{"compound": "an O vacancy near the interface of SiO2 on 4H-SiC(1-100)", "system": "1.3 Å into the amorphous SiO2 from interface 1, at a site bonded to 2 Si", "method": "TASK", "remark": "one site in one model; shallow levels aren't counted", "charge state of lowest formation energy for EF from Ev to Ec of 4H-SiC [e]": 0.00}